Computed values

[r2SCAN] carbon incorporated interstitially at the asymmetric Σ75 (3 -4 0)/(2 -11 10) interface between CsCl-type RuAl grains misoriented by 52.2°, site ranked 40 of 125 by stability with a machine-learned interatomic potential (1 = most stable), 0.75 solute atoms/nm² (remark: the solute changed the boundary's structure): nearest-neighbor C-Ru distance (shortest) = 1.92 Å, Bader partial charge on the C solute = -0.95 e, V_Vor of solute C = 9.8 Å³